[LDA] RuAl2 (Fddd), -0.75% uniaxial strain along [010] (remark: without LO-TO splitting): highest-frequency Γ mode without LO–TO splitting = 474 cm⁻¹
[MACE-MPA-0 (machine-learned potential)] Pb₂Zn₂SSe₃ (#160) (remark: without LO-TO splitting): highest-frequency Γ mode without LO–TO splitting = 209 cm⁻¹
[MACE-MPA-0+D3(BJ) (machine-learned potential)] Ag₂GaBO₄ (#82) (remark: without LO-TO splitting): highest-frequency Γ mode without LO–TO splitting = 839 cm⁻¹
[HSE06] CsKCaBrI3 (Imm2) (remark: without LO-TO splitting): highest-frequency Γ mode without LO–TO splitting = 210 cm⁻¹
[r²SCAN] SrCuNiZn₂ (#63) (remark: without LO-TO splitting): highest-frequency Γ mode without LO–TO splitting = 210 cm⁻¹
[PBEsol] D019 Ni₃Sn, +0.8% biaxial strain in the (0001) plane (remark: without LO-TO splitting): highest-frequency Γ mode without LO–TO splitting = 275 cm⁻¹
[r²SCAN] K₂AgIrCl₆ (#164), +0.5% uniaxial strain along [1-100] (remark: without LO-TO splitting): highest-frequency Γ mode without LO–TO splitting = 318 cm⁻¹
[GFN1-xTB (tight binding)] Pb₃SnSe₄ (#166), -3% biaxial strain in the (0001) plane (remark: without LO-TO splitting): highest-frequency Γ mode without LO–TO splitting = 208 cm⁻¹
[MACE-MPA-0 (machine-learned potential)] MgHfSiO₅ (#9) (remark: without LO-TO splitting): highest-frequency Γ mode without LO–TO splitting = 953 cm⁻¹
[PET-OMat-S (machine-learned potential)] Ba₂TiS₂Te₂ (#139) (remark: without LO-TO splitting): highest-frequency Γ mode without LO–TO splitting = 237 cm⁻¹
[rev-vdW-DF2] HfTi₂ (#191) (remark: without LO-TO splitting): highest-frequency Γ mode without LO–TO splitting = 187 cm⁻¹
[PBEsol] Al5PSb4 (I-4) (remark: without LO-TO splitting): highest-frequency Γ mode without LO–TO splitting = 390 cm⁻¹
[PBEsol] TiHfNbC3 (Imm2) (remark: without LO-TO splitting): highest-frequency Γ mode without LO–TO splitting = 675 cm⁻¹
[optB88-vdW] BaSrPb₄As₄ (#10) (remark: without LO-TO splitting): highest-frequency Γ mode without LO–TO splitting = 171 cm⁻¹
[vdW-DF-cx] SrLaAg2Sn2 (P-3m1) (remark: without LO-TO splitting): highest-frequency Γ mode without LO–TO splitting = 168 cm⁻¹
[MEAM (force field)] Co₃Ni (#221), at 1.5 GPa (remark: without LO-TO splitting): highest-frequency Γ mode without LO–TO splitting = 285 cm⁻¹